At the r2SCAN shifted to the HSE06 gap level, KClF in I4/mmm shows a refractive index at 589 nm (across c) of 1.46 and a refractive index at 589 nm (along c) of 2.09.

At the r2SCAN+U shifted to the HSE06 gap level, Sr3MnO5 in I4/mcm shows a refractive index at 589 nm (across c) of 2.03 and a refractive index at 589 nm (along c) of 2.14.

At the r2SCAN shifted to the HSE06 gap level, Mg₃MoH₆ in R3̄, rhombohedral shows a refractive index at 589 nm (across c) of 3.12 and a refractive index at 589 nm (along c) of 4.59.

According to r2SCAN shifted to the HSE06 gap, NaAl(PO₄)F in C2/c, monoclinic has a refractive index at 589 nm (nearly perpendicular to the bc plane) of 1.57, a refractive index at 589 nm (at 6° from c) of 1.57 and a refractive index at 589 nm (along b) of 1.58.

According to r2SCAN shifted to the HSE06 gap with spin–orbit coupling, PbC₄N₆ in Pnma, orthorhombic has a refractive index at 589 nm (along a) of 2.39, a refractive index at 589 nm (along b) of 1.72 and a refractive index at 589 nm (along c) of 1.96.

At the r2SCAN+rVV10 shifted to the HSE06 gap level, Fr₂NbIBr₅ in I4mm, tetragonal shows a refractive index at 589 nm (across c) of 1.99 and a refractive index at 589 nm (along c) of 1.92.

According to r2SCAN+rVV10 shifted to the HSE06 gap, anti-Ruddlesden-Popper Sr₄Sb₂O in I4/mmm, tetragonal has a refractive index at 589 nm (across c) of 3.18 and a refractive index at 589 nm (along c) of 3.07.

At the r2SCAN+rVV10 shifted to the HSE06 gap level, ordered Rb₀.₅Na₀.₅CdBr₃ in R3, rhombohedral shows a refractive index at 589 nm (across c) of 1.97 and a refractive index at 589 nm (along c) of 1.98.

At the r2SCAN shifted to the HSE06 gap level, NaCu₂(SO₄)₂(OH)·H₂O in Cm, monoclinic shows a refractive index at 589 nm (at 25° from c) of 1.63, a refractive index at 589 nm (along b) of 1.67 and a refractive index at 589 nm (at 55° from a) of 1.76. In the lab, NaCu2(SO4)2(OH)(H2O) (natrochalcite, C2/m) shows a refractive index of 1.655 (at 589 nm).

According to r2SCAN+rVV10 shifted to the HSE06 gap, C14H22O8P2S2 in P-1 has a refractive index at 589 nm (at 50° from b) of 1.62, a refractive index at 589 nm (at 36° from c) of 1.81 and a refractive index at 589 nm (at 45° from a) of 1.92.

According to r2SCAN shifted to the HSE06 gap, Re₄Si₇ in Cm, monoclinic has a refractive index at 589 nm (at 20° from a) of 4.18, a refractive index at 589 nm (along b) of 4.26 and a refractive index at 589 nm (at 23° from c) of 5.62.

According to r2SCAN+U shifted to the HSE06 gap, CaMo₃O(PO₄)₃ in P2₁/m, monoclinic has a refractive index at 589 nm (at 25° from c) of 1.83, a refractive index at 589 nm (along b) of 1.86 and a refractive index at 589 nm (at 34° from a) of 1.89.

At the r2SCAN+rVV10 shifted to the HSE06 gap level, SrSI in C2/m, monoclinic shows a refractive index at 589 nm (along b) of 1.96, a refractive index at 589 nm (at 40° from a) of 1.96 and a refractive index at 589 nm (at 25° from c) of 2.26.

At the r2SCAN+rVV10 shifted to the HSE06 gap level, Ba₁₁Nb₆S₂₈ in P1, triclinic shows a refractive index at 589 nm (at 22° from c) of 3.29, a refractive index at 589 nm (at 44° from a) of 3.43 and a refractive index at 589 nm (at 28° from b) of 3.43.

According to r2SCAN shifted to the HSE06 gap, Li6NI2F in Pmmn has a refractive index at 589 nm (along a) of 2.06, a refractive index at 589 nm (along b) of 2.03 and a refractive index at 589 nm (along c) of 2.08.

At the r2SCAN shifted to the HSE06 gap level, Li₄Ca₃Si₂N₆ in C2/m, monoclinic shows a refractive index at 589 nm (nearly perpendicular to the ab plane) of 2.12, a refractive index at 589 nm (at 9° from a) of 2.17 and a refractive index at 589 nm (along b) of 2.19.

At the r2SCAN+rVV10 shifted to the HSE06 gap level, Al(HPO₄)(H₂PO₄)·H₂O in P2₁/c, monoclinic shows a refractive index at 589 nm (at 44° from a) of 1.56, a refractive index at 589 nm (along b) of 1.57 and a refractive index at 589 nm (at 23° from c) of 1.58.

According to r2SCAN+U+rVV10 shifted to the HSE06 gap, CsTlCo₂Cl₈ in P1̄, triclinic has a refractive index at 589 nm (at 24° from a) of 1.94, a refractive index at 589 nm (at 41° from c) of 2.26 and a refractive index at 589 nm (at 49° from b) of 2.36.

According to r2SCAN+rVV10 shifted to the HSE06 gap, MgWO₃(TeO₃) in R3, rhombohedral has a refractive index at 589 nm (across c) of 2.16 and a refractive index at 589 nm (along c) of 1.94.

According to r2SCAN shifted to the HSE06 gap, Sr3Al2WO9 in P-3m1 has a refractive index at 589 nm (across c) of 2.09 and a refractive index at 589 nm (along c) of 2.10.

At the r2SCAN shifted to the HSE06 gap level, Rb₃Al₂H₉ in P6₃/mmc, hexagonal shows a refractive index at 589 nm (across c) of 1.69 and a refractive index at 589 nm (along c) of 1.73.

According to r2SCAN+rVV10 shifted to the HSE06 gap, Pm₂GeI₂ in P3̄m1, trigonal has a refractive index at 589 nm (across c) of 1.89 and a refractive index at 589 nm (along c) of 3.22.

At the r2SCAN+rVV10 shifted to the HSE06 gap level, C₁₄H₂₂N₈O₁₂ in P1̄, triclinic shows a refractive index at 589 nm (at 33° from a) of 1.53, a refractive index at 589 nm (at 60° from a) of 1.81 and a refractive index at 589 nm (at 38° from b) of 1.83.

At the r2SCAN shifted to the HSE06 gap level, La₂AlN₃ in C2/c, monoclinic shows a refractive index at 589 nm (at 3° from a) of 2.70, a refractive index at 589 nm (nearly perpendicular to the ab plane) of 2.80 and a refractive index at 589 nm (along b) of 2.84.